Crystal & Space group & Case & Theory & Remark & Result \\
\hline
cubic Dy2O3 & - & Zr dopant on a Dy site (ZrDy), 8a site, CN = 6 (O), d_avg = 2.28 Å & HSE06 & a lower state may be missing; this method missed its lab check on levels & no-phonon line energy for hole trapping by the defect in charge state 0 5.08 eV; Franck-Condon shift dFC for capture of a hole by a center of charge 0 1.19 eV; average phonon energy ⟨ħω⟩ for hole trapping at a defect of charge 0 55 meV; Huang–Rhys factor (lower bound) for hole capture in the 0 charge state 21.6; classical barrier height Eb for nonradiative h⁺ capture at q = 0 3.19 eV; luminescence band maximum for radiative capture of a hole by the defect with charge 0 3.89 eV \\
BN & F-43m & interstitial Mg & r²SCAN with HSE06 band edges & a lower state may be missing & no-phonon line energy for hole trapping by the defect in charge state +1 3.63 eV; Franck-Condon shift dFC for capture of a hole by a center of charge +1 1.33 eV; average phonon energy ⟨ħω⟩ for hole trapping at a defect of charge +1 85 meV; Huang–Rhys factor (lower bound) for hole capture in the +1 charge state 15.6; classical barrier height Eb for nonradiative h⁺ capture at q = +1 1.00 eV; full width at half maximum of the emission band at 300 K for hole capture at charge +1 0.82 eV \\
HfO2 (hafnium oxide) & Pca2_1 & C dopant on an O site (CO), substitutional site 4a, first coordination shell 4 × Hf and 3 × O, average site-to-neighbour distance 2.33 Å & HSE06 & - & no-phonon line energy for hole trapping by the defect in charge state -2 3.09 eV; Franck-Condon shift dFC for capture of a hole by a center of charge -2 1.12 eV; average phonon energy ⟨ħω⟩ for hole trapping at a defect of charge -2 56 meV; Huang–Rhys factor (lower bound) for hole capture in the -2 charge state 20.2; classical barrier height Eb for nonradiative h⁺ capture at q = -2 0.86 eV; luminescence band maximum for radiative capture of a hole by the defect with charge -2 1.96 eV \\
HfZrO4 & P21 & Ta on Zr's site, an ordered alloy & HSE06 & this method missed its lab check on levels & no-phonon line energy for hole trapping by the defect in charge state 0 4.67 eV; Franck-Condon shift dFC for capture of a hole by a center of charge 0 0.89 eV; average phonon energy ⟨ħω⟩ for hole trapping at a defect of charge 0 78 meV; Huang–Rhys factor (lower bound) for hole capture in the 0 charge state 11.4; classical barrier height Eb for nonradiative h⁺ capture at q = 0 3.99 eV; luminescence band maximum for radiative capture of a hole by the defect with charge 0 3.78 eV \\
diamond-cubic Ge & - & B interstitial (B_i) & r²SCAN with HSE06 band edges & an unsure finite-size correction; a lower state may be missing; the guest may have taken a host atom's site; a charge may not be stable; this method missed its lab check on levels & no-phonon line energy for hole trapping by the defect in charge state 0 0.44 eV; Franck-Condon shift dFC for capture of a hole by a center of charge 0 0.52 eV; average phonon energy ⟨ħω⟩ for hole trapping at a defect of charge 0 15 meV; Huang–Rhys factor (lower bound) for hole capture in the 0 charge state 33.8; classical barrier height Eb for nonradiative h⁺ capture at q = 0 0.00 eV \\
ZnInGaO4 (zinc indium gallium oxide) & R3m & Rh dopant on a Zn site (RhZn) & r²SCAN with HSE06 band edges & - & ZPL energy for electron capture by the +2 charge state 1.62 eV; relaxation energy for electron capture in charge state +2 0.92 eV; average phonon energy for electron capture in charge state +2 68 meV; lower bound on the HR factor for electron capture at charge +2 13.5; classical barrier for electron capture by multiphonon emission at a center of charge +2 0.14 eV; PL band width W(300 K) for electron capture by the +2 state 0.63 eV \\
4H-SiC & P6_3mc & Nb dopant on a Si site (NbSi), 2a site, CN = 4 (C), d_avg = 1.88 Å & DD-RSH-CAM & - & no-phonon line energy for hole trapping by the defect in charge state 0 2.22 eV; Franck-Condon shift dFC for capture of a hole by a center of charge 0 0.37 eV; average phonon energy ⟨ħω⟩ for hole trapping at a defect of charge 0 86 meV; Huang–Rhys factor (lower bound) for hole capture in the 0 charge state 4.3; classical barrier height Eb for nonradiative h⁺ capture at q = 0 2.34 eV; luminescence band maximum for radiative capture of a hole by the defect with charge 0 1.85 eV \\
sinoite (Si2ON2) & - & Li dopant on a Si site (LiSi) & HSE06 & - & ZPL energy for electron capture by the -2 charge state 3.71 eV; relaxation energy for electron capture in charge state -2 1.12 eV; average phonon energy for electron capture in charge state -2 101 meV; lower bound on the HR factor for electron capture at charge -2 11.1; classical barrier for electron capture by multiphonon emission at a center of charge -2 1.49 eV; vertical emission energy for radiative electron capture by the -2 state 2.59 eV \\
wurtzite CdS & - & Zr dopant on a Cd site (ZrCd) & DD-RSH-CAM & - & no-phonon line energy for hole trapping by the defect in charge state +1 2.22 eV; Franck-Condon shift dFC for capture of a hole by a center of charge +1 0.42 eV; average phonon energy ⟨ħω⟩ for hole trapping at a defect of charge +1 37 meV; Huang–Rhys factor (lower bound) for hole capture in the +1 charge state 11.3; classical barrier height Eb for nonradiative h⁺ capture at q = +1 1.93 eV; luminescence band maximum for radiative capture of a hole by the defect with charge +1 1.80 eV \\
C & Fd-3m & substitutional Ga impurity (GaC) & HSE06 & not checked against measurements & ZPL energy for electron capture by the 0 charge state 4.28 eV; relaxation energy for electron capture in charge state 0 0.24 eV; average phonon energy for electron capture in charge state 0 137 meV; lower bound on the HR factor for electron capture at charge 0 1.7; classical barrier for electron capture by multiphonon emission at a center of charge 0 16.99 eV; vertical emission energy for radiative electron capture by the 0 state 4.04 eV \\
zinc-blende InP & - & Pd dopant on an In site (PdIn) & DD-RSH-CAM & - & ZPL energy for electron capture by the 0 charge state 0.89 eV; relaxation energy for electron capture in charge state 0 0.15 eV; average phonon energy for electron capture in charge state 0 31 meV; lower bound on the HR factor for electron capture at charge 0 4.7; classical barrier for electron capture by multiphonon emission at a center of charge 0 0.95 eV; vertical emission energy for radiative electron capture by the 0 state 0.74 eV \\
zinc-blende ZnSe & - & W dopant on a Zn site (WZn) & r²SCAN with HSE06 band edges & - & no-phonon line energy for hole trapping by the defect in charge state +1 1.26 eV; Franck-Condon shift dFC for capture of a hole by a center of charge +1 0.43 eV; average phonon energy ⟨ħω⟩ for hole trapping at a defect of charge +1 22 meV; Huang–Rhys factor (lower bound) for hole capture in the +1 charge state 19.8; classical barrier height Eb for nonradiative h⁺ capture at q = +1 0.40 eV; full width at half maximum of the emission band at 300 K for hole capture at charge +1 0.36 eV \\